Simulation summary

As2CaZn2 [P-3m1, #164]
functional: PET-MAD-S 1.6 (machine-learned potential)
directionally averaged lattice thermal conductivity κ_L at room temperature: 4.479 W/m-K
κ_L (⊥ c, 300 K): 5.046 W/m-K
lattice thermal conductivity κ_L along c at room temperature: 3.346 W/m-K
directionally averaged lattice thermal conductivity at room temperature without isotope scattering: 4.529 W/m-K

BInNSb [R3m, #160]
functional: PET-OMAD-S (machine-learned potential)
average volume per atom: 17.0 Å³/atom